{"formula": "fourth transition state in the aqueous cleavage of the Y-O bond of Y(OH)2(H2O)-OY(OH)2(H2O) (a cluster model of Y2O3) by H3PO4", "case": "3 further explicit waters, etchant at 1 mol/L, a path on which the metal first binds the new group; at this point: H transfer", "xc": "ωB97M-V/SMD//B3LYP-D4", "Y-O WBO (bond to leaving group)": 0.41, "IAO charge on the central Y atom [e]": 1.46, "IAO charge on the leaving O [e]": -0.81}
{"formula": "second activated complex formed as HF splits the yttrium–oxygen bond of Y(OH)2(H2O)-OY(OH)2(H2O) (a cluster mimicking Y2O3) in aqueous solution", "case": "3 further explicit waters, etchant at 1 mol/L, a path on which the metal first binds the new group; at this point: Y-O breaks", "xc": "ωB97M-V/SMD//B3LYP-D4", "Y-O WBO (bond to leaving group)": 0.09, "IAO charge on the central Y atom [e]": 1.53, "IAO charge on the leaving O [e]": -0.87}
{"formula": "the second transition state in the aqueous cleavage of the Y-O bond of Y(OH)2(H2O)-OY(OH)2(H2O) (a cluster model of Y2O3) by H3PO4", "case": "3 further explicit waters, etchant at 1 mol/L, a path on which the metal first binds the new group; at this point: H transfer", "xc": "ωB97M-V/SMD//B3LYP-D4", "Y-O WBO (bond to leaving group)": 0.47, "IAO charge on the central Y atom [e]": 1.41, "IAO charge on the leaving O [e]": -0.82}
{"formula": "the first transition state in the aqueous cleavage of the Y-O bond of Y(OH)F(H2O)-OY(OH)2(H2O) (a cluster model of Y2O3) by HF with H3O⁺", "case": "3 further explicit waters, etchant at 1 mol/L, its parts already together, a path on which the metal first binds the new group; at this point: Y-F forms", "xc": "ωB97M-V/SMD//B3LYP-D4", "Y-O WBO (bond to leaving group)": 0.50, "IAO charge on the central Y atom [e]": 1.56, "IAO charge on the leaving O [e]": -0.82, "Wiberg bond index of the forming Y–F bond": 0.08}